DFT results

We ran PET-MAD-S 1.6+D3(BJ) (machine-learned potential) on the (010) face of Ba2CaS3 (barium calcium sulfide) [#71] (slab thickness = 12.3 Å) and found that its surface energy per unit area is 0.5 J m-2.

When the (001) face of low cristobalite (silicon dioxide) (slab thickness = 5.3 Å) is calculated with r2SCAN, the surface energy per unit area is 2.2 J m-2. Experimentally, SiO2 (amorphous) has a mean surface energy of 0.259 J/m² (296 K, heat of solution).

We ran r2SCAN+SOC on the (001) face of CaIrGa4 intermetallic [#51] (slab thickness = 20.7 Å) (remark: doubtful: it includes the strain energy of another functional's geometry) and found that its surface energy per unit area is 1.1 J m-2.

We ran vdW-DF-cx on the (11-20) face of Ba6IrPt intermetallic [#148] (slab thickness = 11.4 Å) (remark: doubtful: it includes the strain energy of another functional's geometry) and found that its surface energy per unit area is 0.5 J m-2.

We ran PBEsol on the (100) surface of HfTa2Ge2 [P4/mbm] (3.5 Å film) and found that its surface energy per unit area is 2.5 J m-2.

We ran vdW-DF-C09 on the (11-20) face of CoPdNi2 intermetallic [#187] (slab thickness = 6.4 Å) (remark: doubtful: it includes the strain energy of another functional's geometry) and found that its surface energy per unit area is 2.8 J m-2.

When the (100) surface of Ga2AsSb [Pmn21] (8.3 Å film) is calculated with PBEsol, the surface energy per unit area is 0.6 J m-2.

When the (100) face of CsRbTlSb (cesium rubidium thallium antimonide) [#44] (slab thickness = 4.6 Å) is calculated with HSE06 (remark: doubtful: it includes the strain energy of another functional's geometry), the surface energy per unit area is 0.2 J m-2.

We ran MACE-MPA-0 (machine-learned potential) on the (100) face of CaAu2GaAl intermetallic [#129] (slab thickness = 6.5 Å) and found that its surface energy per unit area is 0.8 J m-2.

We ran HSE06 on the (110) In3As2Sb surface [#36] (slab thickness = 13.0 Å) (remark: doubtful: it includes the strain energy of another functional's geometry) and found that its surface energy per unit area is 0.4 J m-2.

When the (001) surface of ZrAuAl2 [Cmcm] (13.4 Å film) is calculated with r2SCAN, the surface energy per unit area is 1.7 J m-2.

We ran PBEsol on the (010) face of Cs2PdTe2 (cesium palladium telluride) [#71] (slab thickness = 12.3 Å) and found that its surface energy per unit area is 0.3 J m-2.